| compound | case | functional | remark | segregation energy relative to the middle of the film (negative if favorable) [eV per N] |
|---|---|---|---|---|
| free-standing (101) slab of tetragonal (P42/nmc) ZrO2 with 6 cation layers | indexed on a 3.6 × 3.6 × 5.2 Å cell, bare, doped with 1 N for O and 1 F for O per 45 Å² cell, dopants in the outermost cation layer | r2SCAN+rVV10 | this method missed its lab check | -0.891 |